Crystal; Symmetry; Case; Functional; Remark; Result
reconstructed F-terminated amorphous Al2O3; -; recoil ejection of F from the surface, T = 0 K, cell area A = 1.11 nm², outward recoil ⊥ surface, outermost F bound to 1 surface Al; r²SCAN; "not checked against measurements; a learned potential made the glass"; rigid dissociation energy for loss of neutral F (no atoms relaxed) 7.04 eV
silica (SiO2); P41212, no. 92; α-cristobalite type, uniaxial-stress tension in the [001] direction, remaining stresses relaxed; RPBE; past the first instability in r2SCAN; "true stress σ at a tensile strain of 5% 2.55 GPa; true stress σ at a tensile strain of 7.5% 3.88 GPa; true stress σ at a tensile strain of 10% 5.38 GPa; true stress σ at a tensile strain of 12.5% 7.50 GPa; true stress σ at a tensile strain of 13.8% 8.98 GPa; true stress σ at a tensile strain of 15% 10.3 GPa"
BN; F-43m; C on B's site next to O on N's site, charge -1, spin 1/2, about Cs symmetry, nucleus: N with 3 B at 1.48 to 1.49 Å, 2.32 Å from the atom with the most spin; PBEsol on HSE06 geometries; -; "a_iso(¹⁴N) 30.7 MHz; ¹⁴N anisotropic hyperfine constant b (A∥ = a + 2b) 4.69 MHz; ¹⁴N nuclear quadrupole coupling constant -2.16 MHz; local spin population from Voronoi analysis 0.086 electrons"
Sn-doped InAlP2 (P-4m2, 6.25% of In sites substituted, 6.8×10²⁰ cm⁻³); -; ordered alloy, neutral dopants in a periodic supercell, undoped r2SCAN lattice parameters, without SOC; LAK on r2SCAN geometries; "not checked against measurements; a negative gap means that bands overlap; its carriers are neither clearly free nor bound"; calculated HOMO–LUMO gap of the doped supercell over the sampled k-points -0.011 eV
the reaction Zr(C2H5)Br3* + H* → ZrBr3* + C2H6* on Al-terminated D023-ZrAl3(110); -; -; harmonic transition-state theory on RPBE//rev-vdW-DF2; -; "log10 of the forward reaction rate per site in s⁻¹ at unit coverages and 200 °C 6.8; log10 of the forward reaction rate per site in s⁻¹ at unit coverages and 300 °C 8.0; log10 of the forward reaction rate per site in s⁻¹ at unit coverages and 400 °C 8.9; base-10 logarithm of the per-site reverse rate constant in s⁻¹ at 300 °C and unit coverages 3.6"
low-density amorphous InGaZnO4 (5.24 g/cm³); -; "O atom (bonded to 2 In and 1 Ga; 2.94 Å from the defect) at an O vacancy with one H 2.3 Å away (charge +1; as H on metal; the missing O was bonded to 1 In, 1 Ga and 1 Zn; the metals nearest to the vacant site are In at 2.1 Å, Zn at 2.4 Å, Ga at 3.3 Å, In at 3.5 Å and Zn at 3.7 Å)"; HSE06 on r2SCAN geometries; "such values missed their lab check; a learned potential made the glass; includes a lasting rearrangement of the glass"; nuclear quadrupole coupling constant C_Q of ¹⁷O 5.58 MHz
aminated monoclinic HfO2(001) with 3.8 bridging NH2 and 3.8 bridging OH per square nanometre; -; "band of the bend of OH bonded to two Hf (the 2nd highest in wavenumber of 3 such; one mode per cell) at the reacting site after the step N-H* + HfCl4 → N-HfCl3* + HCl, slab model with a cell area of 1.1 nm²"; rev-vdW-DF2; "not checked against measurements; the product may have lower forms"; infrared intensity I⊥ (per cell, field perpendicular to the surface plane) 0.3 km/mol
Mg-doped stepped Rh(211) (one dopant atom on the Rh site 4.5 Å below the surface); -; -; rev-vdW-DF2; -; "signed vertical distance of Mg above the clean slab's top atoms -4.54 Å; deviation of the magnesium atom from the regular lattice position 0.01 Å; shortest Mg–Rh distance 2.69 Å; q_Bader(Mg) 1.52 e; maximum displacement of the host atoms 0.04 Å"
amorphous In-Zn oxide (In:Zn = 1:1); -; O atom (neighbours Zn at 1.89 Å (which has 4 O), Zn at 1.96 Å (4 O), In at 2.11 Å (5 O)), defect-free, quenched sample 7, 1 eV broadening, energy scale calibrated to ZnO's measured peak; r2SCAN with a full core hole; "not checked against measurements; a learned potential made the glass"; "σ_peak (O K-edge absorption, 1st of 4 peaks) 0.86 Mb; O K-edge XAS intensity at the top of peak 2 of 4 (as a cross section) 0.70 Mb; O K-edge absorption cross section at the 3rd of 4 peaks 0.45 Mb; cross section at the 4th of 4 maxima in the O K-edge XANES 0.42 Mb"
product complex of the gas-phase ligand exchange MoCp2Cl2 + BH3 → MoHCp2Cl + BH2Cl; -; singlet spin state; ωB97X-D3(BJ); -; "r_Mo–Cl (bond cleaved in the reaction) 4.07 Å; Mo–Cl Mayer BO (bond cleaved in the reaction) 0.00; r_B–H (bond cleaved in the reaction) 2.88 Å; B–H Mayer BO (bond cleaved in the reaction) 0.00; Mo-H bond distance (bond that forms during the reaction) 1.65 Å; bond order (Mayer) of the Mo–H bond formed on going from reactants to products 0.83"
gaseous Hhfac; -; name: hexafluoroacetylacetone (enol); binary-encounter-Bethe (BEB) theory on G0W0 levels//ωB97X-D3(BJ); not checked against measurements; "electron-impact TICS at 100 eV 17.9 Å²; electron-impact TICS at 200 eV 16.2 Å²; electron-impact TICS at 500 eV 10.6 Å²; electron-impact TICS at 1000 eV 6.70 Å²"
V_O near the m-HfO2(001)/a-SiO2 interface; -; 0.8 Å into the monoclinic HfO2 layer from interface 2, 2-fold coordinated by Hf; HSE06; "one site in one model; a lower state of another sort isn't counted; this method missed its lab check"; "thermodynamic transition level ε(+2/+1) referenced to the valence band maximum of monoclinic HfO2 3.65 eV; (+2/+1) CTL below the CBM of m-HfO2 2.03 eV; Fermi level above the amorphous SiO2 VBM at which charge states +2 and +1 have equal formation energy 4.26 eV; E_CBM(a-SiO2) − ε(+2/+1) 3.21 eV"
an extra In atom in amorphous Y2O3; -; charge 0, mean over cells' lowest sites; DD-PBE0 on r2SCAN geometries; "not checked against measurements; a learned potential made the glass"; incorporation energy relative to an isolated In atom -0.22 eV
transition state 2 of the aqueous-phase AlCl2(H2O)-NH2 + HF reaction (Al–N scission, cluster model of AlN); -; "3 further explicit waters, etchant at 1 mol/L, a path on which the metal first binds the new group; at this point: Al-N breaks and H transfer"; B3LYP-D4/C-PCM; -; "internuclear distance of the scissile Al–N bond to the leaving group 2.868 Å; magnitude of the imaginary vibrational frequency 170 1/cm"
the reaction RuOF4* → RuOF3* + F* on Ru(0001) precovered with 4.9 C2H5 per nm²; -; 1.02 nm² cell; harmonic transition-state theory on rev-vdW-DF2; "this method missed its lab check on clean surfaces' barriers; the layer has a lower arrangement that the search missed; the layer rearranges into a higher form than its reference, and a lower one may exist; the search may have missed a lower arrangement of the layer; the barrier may be far too high, as the top wasn't joined to the reactant; no saddle, as the path falls straight to the products; may be too fast, as any rise to the separated fragments isn't counted"; "log10 k_fwd (s⁻¹) at 200 °C 9.2; log10 k_fwd (s⁻¹) at 300 °C 9.8; log10 k_fwd (s⁻¹) at 400 °C 10.3"
TiO2:Dy,F (rutile, 1 Dy_Ti + 1 F_O in 16 f.u.); -; stress-free Cm structure, most stable atomic arrangement found, ideal rutile cell setting (a ≤ b); LDA; "not checked against measurements; the rutile cell can't hold a distortion that may lower it; the cell is polar, so this may be a frozen ferroelectric's response; undoped rutile TiO2 comes out much too soft; includes local shifts around the defects"; ionic polarisation (point-charge model, formal valences) 8.0 μC/cm²
Zn,O-codoped wurtzite Al0.67Sc0.33N with 8.33% of the cation sites occupied by Zn and 8.33% of the anion sites by O; -; zero external stress, random alloy modelled by one Al28Sc16Zn4N44O4 SQS; HSE06 on r2SCAN+rVV10 geometries; this method missed its lab check; calculated energy band gap (counting any defect levels) 4.15 eV
hydrogen-passivated Si(110) surface with one H per outermost Si atom; -; "O atom (bonded to Ru, and to Si of the surface; one of 2 alike) of intact adsorbed RuO4, adsorbed at a surface density of 0.80 × 10¹⁴ per cm²"; r2SCAN on r2SCAN+rVV10 geometries; "at best metastable, as a reacted form is lower; a bond of the surface opens; less sure, as electrons probably drifted into a level that the hole pulls down"; "O Bader charge (core-hole state, incl. hole charge) -0.73 e; ΔN_Bader of the adsorbate (core-hole state minus ground state, overestimates charge transfer) 0.30"
amorphous In-Ga oxide (In:Ga = 1:1); -; "In atom (bonded to 5 O; to 6 O without the defect; 2.41 Å from the defect) at an O vacancy holding one H (charge -1; as H on metal; the missing O was bonded to 3 In and 1 Ga; nearest metals Ga at 1.5 Å, In at 2.4 Å, In at 2.4 Å, In at 2.5 Å and Ga at 3.6 Å)"; r²SCAN; "not checked against measurements; a learned potential made the glass; it may ionize in a larger cell; metals trap two of the electrons, and in HSE06 such forms are almost never as stable as charge +1; without the cell's charged background, about 0.2 eV higher per unit of positive charge; with the core hole its sign may differ"; "initial-state contribution to the In 1s binding energy shift from the average over In atoms in the defect-free film 0.30 eV; change in the atom's initial-state In 1s binding energy on introducing the defect 0.55 eV"
Al,V-codoped polar orthorhombic HfO2 (Pca2₁) with 6.25% Al and 6.25% V on the cation sites; -; zero stress, single Hf28Al2V2O64 SQS, homogeneous polarization switching via Pbcm, O ions crossing the cation planes; r2SCAN+rVV10; -; "transition-state cell volume normalised by the number of cation sites 31.80 Å³; calculated energy band gap (at the transition state) 2.04 eV"
Ti5Si3; P63/mcm; Ir on Ti's site, the lowest of the inequivalent sites; RPBE on r2SCAN geometries; not checked against measurements; solution energy of Ir relative to bulk Ir and bulk Ti 0.01 eV
adsorbed W monomer on Al(111) with a quarter monolayer of W alloyed into the top layer; -; -; PBEsol; "not checked against measurements; the adatom is partly embedded, or the surface buckles under it; the added element's arrangement is assumed"; "minimum activation energy for surface diffusion by hopping 2.226 eV; surface exchange barrier 0.466 eV"
clean (111) facet of bixbyite-structured In2O3; -; "C atom (bonded to 3 H and N; 1.5 Å above the adsorbate-free surface's top heavy atom; one of 2 alike) of intact adsorbed Hf(NEtMe)4, adsorbed at a surface density of 0.56 × 10¹⁴ per cm²"; PBEsol ΔSCF on r2SCAN+rVV10 geometries; its lab check passed, but had no case like this; C 1s core-level binding energy (CLBE, from the surface's pre-adsorption vacuum level, aligned to one measured peak) 290.90 eV
surface step H2* + F* → HF* + H* on the mixed Al/Rh-terminated RhAl(110) surface carrying 9.9 preadsorbed F per nm²; -; periodic surface cell of 1.01 square nanometres; harmonic transition-state theory on optB88-vdW//rev-vdW-DF2; "the same calculation in rev-vdW-DF2 missed its lab check on clean surfaces' barriers; the surface itself rearranges; it may split as it lands; the layer rearranges into a lower form than its reference; the layer has a lower arrangement that the search missed; the barrier may be too high, as the path starts above the reactants' lowest state; the search may have missed a lower arrangement of the layer; may include a further rebuilding of the surface; only an estimate, as no saddle converged"; "log10 of the forward reaction rate per site in s⁻¹ at unit coverages and 200 °C -0.6; log10 of the forward reaction rate per site in s⁻¹ at unit coverages and 300 °C 1.7; log10 of the forward reaction rate per site in s⁻¹ at unit coverages and 400 °C 3.4"
amorphous ternary oxide containing indium and zinc in a mole ratio of 1 to 2; -; "In atom (bonded to 4 O and 1 H; to 5 O without the defect; 1.95 Å from the defect) at an O vacancy holding one H (charge +1; as H on metal; the missing O was bonded to 2 In and 2 Zn; nearest metals Zn at 1.9 Å, In at 2.1 Å, In at 2.2 Å, Zn at 2.7 Å and Zn at 3.4 Å)"; HSE06 on r2SCAN geometries; "such values missed their lab check, which had only other elements; a learned potential made the glass; includes a lasting rearrangement of the glass"; ¹¹⁵In NQCC (C_Q) 265 MHz
CaAu2; Imma; -; r²SCAN; not checked against measurements; "ballistic-limit conductance per cross-sectional area, current crossing the (111) plane 0.505 ×10¹⁵ S/m²; direction-averaged specific Sharvin conductance 0.476 ×10¹⁵ S/m²"
clean GaN(10-10) surface; -; ordered monolayer of the thiol C11H22S (R-SH → RS* + H*, R = undec-10-enyl, H* on a surface anion), coverage 4.06 molecules nm⁻², 2 per surface cell; rev-vdW-DF2; this kind of calculation missed its lab check; film thickness from the topmost atom of the uncoated substrate to the topmost atom of the monolayer, ignoring hydrogen 11.9 Å
formation of [WO2(C6H5O)(OH)2]⁻ from [WO3(OH)]⁻ and C6H6O in water; -; ligand, in any protonation state: phenolate; r2SCAN-D4/SMD//B3LYP-D4 with 12 explicit outer waters; not checked against measurements, and ωB97M-V/SMD's mean absolute error on binding constants is 2.5 log units; log K at 25 °C -2.5
reaction in which H3PO4 cleaves the Mo–N bond of MoO2(OH)-NHMoO2OH, a model fragment of an oxidised molybdenum nitride surface, in an aqueous medium; -; microsolvated by 3 additional H2O, etchant at 1 M, associative route (new group binds the metal first), not the lowest identified; ωB97M-V/SMD//B3LYP-D4; "this method missed its lab check; rough, as a constrained structure stands in for a saddle; the metal has fewer neighbors than in many solids, so may react far more easily than its film; the metal may hold too few waters; ωB97M-V's barriers on metals are below measured ones; forms with a further bridge, which can be much lower, were left out"; effective activation Gibbs energy at 25 °C (maximum rise above the lowest preceding minimum, reactants included) 21.0 kJ/mol
a-In–Ga–Zn–O with cation ratio In:Ga:Zn = 2:1:1; -; O atom (bonded to 3 In and 1 Zn at 2.04 to 2.26 Å), quenched, defect-free, sample ID 8; HSE06 on r2SCAN geometries; "such values missed their lab check; a learned potential made the glass"; nuclear quadrupole coupling constant C_Q of ¹⁷O -3.76 MHz
amorphous In-Ga-Zn oxide (In:Ga:Zn = 5:1:3); -; "O atom (bonded to 2 In and 2 Zn; 3.18 Å from the defect) at an O vacancy (charge 0; the missing O was bonded to 1 In, 1 Ga and 1 Zn; nearest metals Ga at 1.4 Å, Zn at 1.6 Å, In at 2.1 Å, Zn at 3.3 Å and Zn at 3.4 Å)"; r²SCAN; "not checked against measurements; a learned potential made the glass; with the core hole its sign may differ"; "initial-state contribution to the O 1s binding energy shift from the average over O atoms in the defect-free film -0.16 eV; change in the atom's initial-state O 1s binding energy on introducing the defect 0.10 eV"
Si-N cleavage reaction in the SiN_x wet etch by aqueous HCl (model cluster Si(NH2)2F-NHSiH3); -; reactants plus 3 explicit H2O, preformed etchant complex conc. 1 M, associative mechanism, alt. to lowest path found; DLPNO-CCSD(T)/CBS//B3LYP-D4 plus ωB97M-V/SMD solvation; "this method missed its lab check; ωB97M-V's Si-N barriers are far below those from measured etch rates"; effective activation Gibbs energy at 25 °C (maximum rise above the lowest preceding minimum, reactants included) 77.3 kJ/mol